C₄H₈ClN (P2₁/c, monoclinic) | r2SCAN+rVV10 | absolute value of the nuclear quadrupole coupling constant of chlorine 4.57 MHz | highest zero-field quadrupole resonance frequency of the Cl nuclei 2.52 MHz
F₈KTl₃Zn₂ (P3̄m1, trigonal) | r2SCAN | absolute value of the nuclear quadrupole coupling constant of zinc 1.96 MHz | highest zero-field quadrupole resonance frequency of the Zn nuclei 0.587 MHz
GaPt₉Ti₂ (P4/mmm, tetragonal) | r2SCAN | absolute value of the nuclear quadrupole coupling constant of gallium 2.86 MHz | highest zero-field quadrupole resonance frequency of the Ga nuclei 1.43 MHz
BHfRhRu₂ (P4/mmm, tetragonal) | r2SCAN | absolute value of the nuclear quadrupole coupling constant of boron 0.128 MHz | highest zero-field quadrupole resonance frequency of the B nuclei 0.064 MHz
CaCu₂Mg₂Si₂ (R3̄m, rhombohedral) | r2SCAN | absolute value of the nuclear quadrupole coupling constant of magnesium 2.76 MHz | highest zero-field quadrupole resonance frequency of the Mg nuclei 0.829 MHz | EFG Vzz (Cu) 5.81 ×10²¹ V/m² | Cu-site field-gradient asymmetry parameter 0.00 | absolute value of the nuclear quadrupole coupling constant of copper 30.9 MHz | highest zero-field quadrupole resonance frequency of the Cu nuclei 15.4 MHz
La2Au4InSi3 (P-4m2) | r2SCAN | absolute value of the nuclear quadrupole coupling constant of indium 237 MHz | highest zero-field quadrupole resonance frequency of the In nuclei 39.5 MHz
NbOSc₂Zr (P4/mmm, tetragonal) | r2SCAN | absolute value of the nuclear quadrupole coupling constant of zirconium 5.43 MHz | highest zero-field quadrupole resonance frequency of the Zr nuclei 1.63 MHz | EFG Vzz (Nb) -0.83 ×10²¹ V/m² | Nb-site field-gradient asymmetry parameter 0.00 | absolute value of the nuclear quadrupole coupling constant of niobium 6.41 MHz | highest zero-field quadrupole resonance frequency of the Nb nuclei 1.07 MHz
B₂HfMg₂Rh₅ (P4/mbm, tetragonal) | r2SCAN | absolute value of the nuclear quadrupole coupling constant of hafnium 763 MHz | highest zero-field quadrupole resonance frequency of the Hf nuclei 164 MHz | EFG Vzz (B) -0.25 ×10²¹ V/m² | B-site field-gradient asymmetry parameter 0.79 | absolute value of the nuclear quadrupole coupling constant of boron 0.249 MHz | highest zero-field quadrupole resonance frequency of the B nuclei 0.137 MHz
SrCaNi2In4 (Amm2) | r2SCAN | absolute value of the nuclear quadrupole coupling constant of calcium 2.31 MHz | highest zero-field quadrupole resonance frequency of the Ca nuclei 0.453 MHz
VNiZn (Pmmn) | r2SCAN | absolute value of the nuclear quadrupole coupling constant of zinc 1.70 MHz | highest zero-field quadrupole resonance frequency of the Zn nuclei 0.483 MHz
Ca₂MnP₃Rh₄ (P4̄m2, tetragonal) | r2SCAN | absolute value of the nuclear quadrupole coupling constant of manganese 12.3 MHz | highest zero-field quadrupole resonance frequency of the Mn nuclei 3.68 MHz
ordered Sr₀.₅Ca₀.₅Pd (P4/mmm, tetragonal) | r2SCAN | absolute value of the nuclear quadrupole coupling constant of calcium 1.10 MHz | highest zero-field quadrupole resonance frequency of the Ca nuclei 0.236 MHz | EFG Vzz (Pd) -1.51 ×10²¹ V/m² | Pd-site field-gradient asymmetry parameter 0.00 | absolute value of the nuclear quadrupole coupling constant of palladium 24.1 MHz | highest zero-field quadrupole resonance frequency of the Pd nuclei 7.22 MHz
AgCl₆MnSb (P3̄1c, trigonal) | r2SCAN+U+rVV10 | absolute value of the nuclear quadrupole coupling constant of chlorine 20.8 MHz | highest zero-field quadrupole resonance frequency of the Cl nuclei 11.2 MHz
Ba₂CuO₆Ru (I4/mmm, tetragonal) | r2SCAN+U | absolute value of the nuclear quadrupole coupling constant of copper 104 MHz | highest zero-field quadrupole resonance frequency of the Cu nuclei 52.0 MHz | EFG Vzz (Ru) -6.43 ×10²¹ V/m² | Ru-site field-gradient asymmetry parameter 0.00 | absolute value of the nuclear quadrupole coupling constant of ruthenium 71.5 MHz | highest zero-field quadrupole resonance frequency of the Ru nuclei 21.4 MHz
La₂MgMnO₈Sr₂ (P4/mmm, tetragonal) | r2SCAN+U | absolute value of the nuclear quadrupole coupling constant of lanthanum 13.6 MHz | highest zero-field quadrupole resonance frequency of the La nuclei 2.92 MHz | EFG Vzz (Mg) 3.50 ×10²¹ V/m² | Mg-site field-gradient asymmetry parameter 0.00 | absolute value of the nuclear quadrupole coupling constant of magnesium 16.8 MHz | highest zero-field quadrupole resonance frequency of the Mg nuclei 5.05 MHz
As₂NiTa (Pnma, orthorhombic) | r2SCAN | absolute value of the nuclear quadrupole coupling constant of nickel 11.3 MHz | highest zero-field quadrupole resonance frequency of the Ni nuclei 5.72 MHz
Na₃Cu(NO₃)(P₂O₇)·3H₂O (P2₁/m, monoclinic) | r2SCAN+U | absolute value of the nuclear quadrupole coupling constant of nitrogen 0.227 MHz | highest zero-field quadrupole resonance frequency of the N nuclei 0.215 MHz
GdTc2P2 (I4/mmm) | r2SCAN | absolute value of the nuclear quadrupole coupling constant of technetium 24.5 MHz | highest zero-field quadrupole resonance frequency of the Tc nuclei 4.09 MHz | EFG Vzz (P) 4.95 ×10²¹ V/m² | P-site field-gradient asymmetry parameter 0.00
Tl3Zn2Cl2F5 (I4/mmm) | r2SCAN+rVV10 | absolute value of the nuclear quadrupole coupling constant of chlorine 14.9 MHz | highest zero-field quadrupole resonance frequency of the Cl nuclei 7.45 MHz
Ca₂GdO₆Ru (Pc, monoclinic) | r2SCAN | absolute value of the nuclear quadrupole coupling constant of ruthenium 26.5 MHz | highest zero-field quadrupole resonance frequency of the Ru nuclei 7.58 MHz
CsNa2Ca2F7 (I4/mmm) | r2SCAN | absolute value of the nuclear quadrupole coupling constant of sodium 1.65 MHz | highest zero-field quadrupole resonance frequency of the Na nuclei 0.823 MHz | EFG Vzz (Ca) -0.33 ×10²¹ V/m² | Ca-site field-gradient asymmetry parameter 0.00 | absolute value of the nuclear quadrupole coupling constant of calcium 0.329 MHz | highest zero-field quadrupole resonance frequency of the Ca nuclei 0.071 MHz
ordered TiPdCuIn₀.₅Ga₀.₅ (P4̄m2, tetragonal) | r2SCAN | absolute value of the nuclear quadrupole coupling constant of copper 3.50 MHz | highest zero-field quadrupole resonance frequency of the Cu nuclei 1.93 MHz | EFG Vzz (In) 0.98 ×10²¹ V/m² | In-site field-gradient asymmetry parameter 0.00 | absolute value of the nuclear quadrupole coupling constant of indium 18.3 MHz | highest zero-field quadrupole resonance frequency of the In nuclei 3.05 MHz
AlGeSrZn₂ (I4mm, tetragonal) | r2SCAN | absolute value of the nuclear quadrupole coupling constant of zinc 10.7 MHz | highest zero-field quadrupole resonance frequency of the Zn nuclei 3.22 MHz | EFG Vzz (Al) -0.24 ×10²¹ V/m² | Al-site field-gradient asymmetry parameter 0.00 | absolute value of the nuclear quadrupole coupling constant of aluminum 0.857 MHz | highest zero-field quadrupole resonance frequency of the Al nuclei 0.257 MHz
BaCoO₆Rh (P1, triclinic) | r2SCAN+U | absolute value of the nuclear quadrupole coupling constant of cobalt 129 MHz | highest zero-field quadrupole resonance frequency of the Co nuclei 27.6 MHz | EFG Vzz (Rh) 4.79 ×10²¹ V/m² | Rh-site field-gradient asymmetry parameter 0.38